Calculated properties

Ni2SiO4 spinel, point defect Cu_Si, substitution level 1/4 / DFT-HSE06 (remark: doubtful: it includes the strain energy of another functional's geometry) / substitution energy 9.77 eV
beta-SrCN2, point defect Ge_N, substitution level 1/16 / PET-OMat-S (machine-learned potential) / substitution energy 4.59 eV
cubic InAs [F-43m, No. 216], point defect Cl_As, substitution level 1/16 / PBEsol+D3(BJ) (remark: doubtful: it includes the strain energy of another functional's geometry) / substitution energy 0.66 eV
K2BaSnI6 [R3, No. 146], point defect Cs_K (site 1 of 2), substitution level 1/6 / DFT-PBEsol / substitution energy -0.19 eV
Zr3Zn3N [Fd-3m, No. 227], point defect Ga_Zn (12-fold site), substitution level 1/12 / DFT-PBEsol / substitution energy -0.51 eV
Ag4InBi [F-43m, No. 216], point defect Pb_In, substitution level 1/4 / DFT (LDA) (remark: doubtful: it includes the strain energy of another functional's geometry) / substitution energy -0.18 eV
HfZrTaSi6 [P2], Pb substituting for Ta, 1 in 4 / MACE-MPA-0 (machine-learned potential) / substitution energy 4.12 eV
Hf2ZrTiSe8 [P1, No. 1], point defect Sb_Se (site 4 of 8), substitution level 1/16 / r²SCAN+D3(BJ) / substitution energy 2.73 eV
KCu4S3 [P4/mmm, No. 123], point defect Ba_K, substitution level 1/4 / DFT-PBEsol / substitution energy -1.98 eV
MgLa2Co2 [P4/mbm, No. 127], point defect Rh_Co, substitution level 1/12 / DFT-r2SCAN (remark: doubtful: the cells may be in different spin or electronic states, so their differences needn't come from the stated change) / substitution energy -3.79 eV
In7GaAs4Sb4 [Pm, No. 6], point defect Se_As (site 4 of 4), substitution level 1/8 / DFT-r2SCAN (remark: doubtful) / substitution energy -0.26 eV
YScAl2N4 [R3m], Zr substituting for Y, 1 in 4 / DFT-HSE06 (remark: doubtful: it includes the strain energy of another functional's geometry) / substitution energy -0.61 eV
Ta2Nb4As3P3 [P1], Hf substituting for Nb (site 3 of 4), 1 in 16 / DFT-r2SCAN / substitution energy -0.30 eV
YSc3In2N6 [C2, No. 5], point defect O_N (site 1 of 3), substitution level 1/18 / DFT-PBEsol / substitution energy -2.35 eV
LaZnSi [P-6m2], Li substituting for Zn, 1 in 8 / DFT-HSE06 / substitution energy 0.62 eV
Al4PAsSb2 [Amm2, No. 38], point defect Si_P, substitution level 1/4 / mBEEF (remark: doubtful: it includes the strain energy of another functional's geometry) / substitution energy 2.16 eV